Computed values

| Crystal | Space group | Functional | Remark | V/N [Å^3/atom] |
|---|---|---|---|---|
| ordered Mg$_{0.5}$Zn$_{0.5}$ | Pm-3m, No. 221 | DFT (r2SCAN) | - | 17.3 |
| Ge1 Pb3 Se3 Te1 | Cm, No. 8 | DFT (PBEsol) | doubtful | 29.8 |
| Hf1 N7 Nb4 Ta2 | Cm, No. 8 | DFT (r2SCAN) | - | 11.1 |
| Hf1 O6 Sr2 Zr1 | P4/m, No. 83 | SevenNet-l3i5 (machine-learned potential) | - | 14.2 |